First-principles data

Formula & Symmetry & Theory & Mean atomic volume [Å^3/atom] \\
\hline
Ge1 Se4 Ti1 & I4_1/a, #88 & GGA-PBEsol & 21.0 \\